First-principles data

formula, symmetry, case, experiment, theory, result
InAl4N5, No. 36, -, -, r2SCAN+rVV10, shear elastic modulus 112 GPa; elastic modulus 283 GPa
NiTe2, No. 62, -, -, DFT-r2SCAN, shear elastic modulus 33 GPa; elastic modulus 84 GPa
Bi2Te3, No. 70, "temperature: 600, bands: hse06, doping: 19", -, r2SCAN's bands fitted to HSE06's (without spin-orbit coupling), HSE06 band gap of the band structure used (negative for band overlap) 0.59 eV
ZrTiTe, No. 62, -, -, vdW-DF-cx, volume 19.8 Å3/atom
Hg2Cd, Pnnm, -, -, DFT-r2SCAN, ρ 11.80 g cm⁻³; energy above the lowest-energy combination of other phases 10 meV atom⁻¹; E_coh 0.66 eV per atom; total DOS at the Fermi energy 0.26 per eV per atom
Nb4CoNi, No. 124, -, -, DFT-r2SCAN, theoretical electronic band gap 0.00 eV
rhombohedral Al4C3, -, -, "formation enthalpy = -208.8 kJ/mol, or -0.3092 eV/atom (298.15 K)", DFT-HSE06, ΔHf -0.18 eV per atom
PbHfS3, No. 63, (001) slab, -, r2SCAN+rVV10, E_surf 0.58 J m-2
Au6Sn7Si3P12, No. 35, -, -, r2SCAN+rVV10, ρ 7.01 g cm⁻³; energy above the lowest-energy combination of other phases 45 meV atom⁻¹; E_coh 3.81 eV per atom
Mn2TiO6, No. 12, -, -, derived from displacements and Berry phases for the dielectric response (r2SCAN+U), wavenumber of the lowest infrared-active vibration 144 cm-1
Ba3Hf3Si2O13, No. 189, -, -, "r2SCAN, averaged at 300 K, over all directions", avg. mh* 8.41 mₑ
Cu2InAlSeS3, No. 1, -, -, DD-RSH-CAM with spin-orbit coupling, "theoretical smallest vertical gap relative to the band gap Eg, both from DD-RSH-CAM 0.00 eV"